Simulation summary

Task: estimate the r²SCAN, with a whole hole result for Y4SiTe4 (I4/m) (element: Si, hole: whole).
Answer: absorption cross-section at the first Si K-edge peak with a full core hole 0.182 Mb